At the DFT (PBEsol) level, the (110) surface of BaCaZnIn (space group F-43m) (5.5 Å film) shows a specific surface energy of 0.49 J m⁻².
According to r2SCAN+rVV10, the (001) surface of Ta6Mo5Co (space group Immm) (13.5 Å film) has a specific surface energy of 3.36 J m⁻².
According to DFT (r2SCAN), the (111) surface of Mn2Rh6B (space group Fm-3m) (17.9 Å film) has a specific surface energy of 2.05 J m⁻².
According to BEEF-vdW, the (100) surface of AuAg2SiSe4 (space group I-42m) (8.7 Å film) (remark: doubtful: it includes the strain energy of another functional's geometry) has a specific surface energy of 0.25 J m⁻².
At the DFT (r2SCAN) level, the (100) face of ordered GaP$_{0.2}$As$_{0.8}$ (space group I-4m2) (7.9 Å thick film) shows a specific surface energy of 0.74 J m⁻².
According to hybrid DFT (HSE06), the (110) face of Hf$_3$Ni$_2$Si$_4$ (space group C2/m) (10.7 Å thick film) (remark: doubtful: it includes the strain energy of another functional's geometry) has a specific surface energy of 1.98 J m⁻².
At the DFT (r2SCAN) level, the (10-10) face of Sc$_3$Rh$_4$Zn (space group R-3m) (6.4 Å thick film) shows a specific surface energy of 2.01 J m⁻².
According to PBEsol+SOC, the (110) face of TiMnIrGe (space group F-43m) (4.2 Å thick film) (remark: doubtful) has a specific surface energy of 2.00 J m⁻².
At the optB88-vdW level, the (110) face of Ba$_4$Mg$_5$Y (space group P4/mmm) (11.6 Å thick film) (remark: doubtful: it includes the strain energy of another functional's geometry) shows a specific surface energy of 0.72 J m⁻².
According to DFT (PBEsol), the (001) face of scheelite-type rubidium perrhenate (16.2 Å thick film) has a specific surface energy of 0.14 J m⁻².
At the WC level, the (110) face of SrBiBS$_4$ (space group C2/m) (11.2 Å thick film) (remark: doubtful: it includes the strain energy of another functional's geometry) shows a specific surface energy of 0.42 J m⁻².
At the MACE-MPA-0 (machine-learned potential) level, the (010) face of Sc$_5$TiAs$_6$ (space group C2/m) (11.4 Å thick film) shows a specific surface energy of 1.21 J m⁻².